{"formula": "GaAs", "sg": "F-43m, #216", "case": "in tension along [100], other stresses relaxed", "xc": "DFT (r2SCAN)", "transverse strain perpendicular to the loading direction and to [010] at 15% tensile strain [%]": -3.2, "transverse strain perpendicular to the loading direction and to [010] at 17.5% tensile strain [%]": -3.5, "transverse strain perpendicular to the loading direction and to [010] at 20% tensile strain [%]": -3.7, "transverse strain perpendicular to the loading direction and to [010] at 22.5% tensile strain [%]": -4.0, "transverse strain perpendicular to the loading direction and to [010] at 25% tensile strain [%]": -4.2, "transverse strain perpendicular to the loading direction and to [010] at 27.5% tensile strain [%]": -4.6}